Computed values

| Compound | Symmetry | Case | Functional | Remark | Result | experiment |
|---|---|---|---|---|---|---|
| rhombohedral Ta4VC5 | R-3m | - | r2SCAN+SOC | - | D(E) averaged from about 0.4 eV below to about 0.4 eV above EF 0.349 states/eV per atom | - |
| Li3Al2GaO6 | C2/m | - | r2SCAN+D3(BJ)-ATM | - | theoretical Eg 6.2 eV | - |
| WP | P-6m2 | (11-20) surface, 8.0 Å film | GGA-PBEsol | - | average distance from each atom to its closest neighbor 2.416 Å; vertical distance between the film's topmost and bottommost nuclei 6.797 Å; shortest interatomic contact 2.378 Å | - |
| rhombohedral SnSb2Te4 | R-3m | two-dimensional structure, 2 monolayers | optB88-vdW | - | EA 4.5 eV | - |
| In2CS | R3m | Ge substituting for In (4-fold site), 1 in 14 | GGA-PBE | - | length of lattice vector a 3.843 Å; lattice constant c 19.96 Å; mean shortest interatomic distance from the doping site 1.947 Å; relative variation of the volume per atom -0.606 % | - |
| rhombohedral ordered In0.25Ga0.5Al0.25Sb | R3m | Al_i⁰ defect, periodic cell with 32 atoms | GGA-PBEsol | - | largest displacement of a host atom 2.687 Å | - |
| tetragonal Ru2AlGe | P4/mmm | - | AM05 | - | bulk modulus B0 240 GPa | - |
| rhombohedral ordered Sc0.5In0.5N | R-3m | (11-20) face, 8.1 Å thick film | GGA-PBEsol | - | ionization potential 4.0 eV | - |
| rhombohedral AlNbN2 | R-3m | (11-20) face, 5.8 Å thick film | LDA | - | D(E) averaged from about 0.2 eV below to about 0.2 eV above EF 0.422 states/eV per atom | - |
| HfTiSi4 | Amm2 | (010) surface, 3.6 Å film | r²SCAN | doubtful: it includes the strain energy of another functional's geometry | surface energy 2.1 J m-2 | - |
| TaNb3N4 | P-6m2 | (11-20) surface, 7.4 Å film | r²SCAN | - | D(E) averaged from about 0.2 eV below to about 0.2 eV above EF 0.362 states/eV per atom | - |
| cubic HfOS | P213 | (001) face, 5.6 Å thick film | CHGNet 0.3.0 (machine-learned potential) | - | surface energy 0.8 J m-2 | - |
| tetragonal LaRhSi3 | I4mm | - | r²SCAN | doubtful: the average over energy may be far from the value at the Fermi level itself, and can even change the other way | D(E) averaged from about 0.4 eV below to about 0.4 eV above EF 0.313 states/eV per atom | - |
| rutile SnO2 | P42/mnm | (001) face, 9.7 Å thick film | r2SCAN+rVV10 | - | theoretical Eg 0.9 eV | SnO2 (P42/mnm): band gap 3.6 eV (n-type) |
| K4Se3S3 | P1 | - | GGA-PBE | doubtful: it includes the strain energy of another functional's geometry | formation enthalpy -0.8 eV atom⁻¹ | - |
| hexagonal CoCu | P-6m2 | - | SCAN | - | magnetic moment per atom 0.9 μ_B/atom | - |
| orthorhombic In3PSb2 | Imm2 | (010) face, 13.4 Å thick film | GGA-PBE | doubtful: it includes the strain energy of another functional's geometry | surface energy 0.3 J m-2 | - |
| trigonal MnZnTe2 | P-3m1 | (10-10) face, 14.2 Å thick film | GGA-PBE | - | D(E) averaged from about 0.2 eV below to about 0.2 eV above EF 0.353 states/eV per atom; DOS spin polarization near EF 9.38 %; maximum local spin moment 4.231 Bohr magnetons | - |
| tetragonal Na3BiO4 | I-42m | (100) face, 7.9 Å thick film | r²SCAN | - | surface energy 0.8 J m-2 | - |
| InAlO3 | P63/mmc | (10-10) surface, 5.6 Å film | r2SCAN+rVV10 | - | ionization potential 6.3 eV | - |
| trigonal ordered MgS0.25Te0.75 | P3m1 | H_i⁰ defect, periodic cell with 32 atoms | PBE+D3(BJ) | - | theoretical largest energy gap near the Fermi level 0.605 eV; theoretical energy gap between occupied and unoccupied states 0.434 eV | - |
| orthorhombic ordered W0.75Mo0.25Se2 | Pmm2 | Mo_Se⁰ defect (site 1 of 4), periodic cell with 24 atoms | rev-vdW-DF2 | - | average displacement of first-nearest-neighbor atoms away from the defect site -0.093 Å; largest displacement of a host atom 0.098 Å | - |
| rhombohedral NbSSe | R3m | two-dimensional structure, 4 monolayers | PBE+D3(BJ) | doubtful | E_vac − EF 5.6 eV | - |
| TaSi2C3 | P3m1 | (11-20) surface, 9.5 Å film | LDA | - | D(E) averaged from about 0.2 eV below to about 0.2 eV above EF 0.195 states/eV per atom | - |